## Zn$_4$Al$_3$InN$_4$O$_4$ (P1, #1)
DFT (PBEsol) results
V/N: 11.7 A^3/atom

## AgAuCuGa$_2$ (Fmm2, #42)
DFT (PBEsol) results
remark: doubtful: it relaxed to a cell whose proportions differ from the given one's by over 8%
V/N: 15.5 A^3/atom

## Ir$_3$Rh$_3$Ti$_2$ (Pmmm, #47)
hybrid DFT (HSE06) results
V/N: 13.9 A^3/atom

## ZrRu$_2$Ge$_2$ (I4/mmm, #139)
DFT (PBEsol) results
V/N: 16.4 A^3/atom

## Ag5Cu2 (C2/m)
DFT (r2SCAN) results
V/N: 15.8 A^3/atom

## Nb$_3$S$_2$ (I4/mmm, #139)
r2SCAN+D3(BJ) results
V/N: 16.8 A^3/atom

## Nb$_2$CoNi$_3$ (P6$_3$/mmc, #194)
SevenNet-l3i5 (machine-learned potential) results
V/N: 12.9 A^3/atom

## Y-Cu-Bi compound YCuBi₂ (P4/nmm)
DFT (PBEsol) results
V/N: 23.8 A^3/atom